Simulation summary

With r2SCAN, we obtain for Li2RaBaH6 (space group Fm-3m) a shallow-acceptor binding energy (hydrogenic effective-mass model) of 41.24 meV, a hydrogenic acceptor radius of 12.4 Å, an E_b (hydrogenic donor) of 31.50 meV, an effective Bohr radius of a hydrogenic donor of 16.3 Å and a total (electronic + ionic) dielectric constant ε_0 for screening of a point charge of 13.9.